Al4CS2O2 (#36) by DFT (PBEsol) (remark: doubtful: the cell and its end members may not have kept one structure) => energy of mixing from Al4CO4 and Al4CS4 in the Cmc21 structure 108.7 meV/atom